Computed values

formula & symmetry & method & remark & result \\
\hline
tetragonal Ga$_{2}$AgRh$_{4}$Fe & P4/mmm & GGA-PBEsol & - & E$_{form}$ -0.31 eV/atom \\
Zr4C2TeSe & P-6m2 & rVV10 & doubtful: it includes the strain energy of another functional's geometry & E$_{form}$ -1.04 eV/atom \\
orthorhombic Al$_{4}$Ga$_{2}$AsSb$_{5}$ & Pmm2 & MACE-MPA-0 (machine-learned potential) & - & Debye characteristic temperature from elastic data 261.9 K \\
tetragonal MgK$_{2}$H$_{4}$ & I4/mmm & LAK & - & computed minimum direct band gap 4.506 eV \\